Computed values

compound & symmetry & system & functional & density of states within about 0.4 eV of the Fermi level [states/eV per atom] \\
\hline
Au$_{2}$Ag$_{5}$Al & Pbam, orthorhombic & - & r2SCAN+D3(BJ) & 0.268 \\
CuGe & P63/mmc & neutral Cu-on-Ge antisite, 32-atom cell & HSE06 hybrid DFT & 0.266 \\